Calculated properties

Calculations on a nanosheet of BSe (P$\bar{3}$m1, no. 164) (3 ML) with r2SCAN+D3(BJ) yield an average electron effective mass of 0.34 m_e.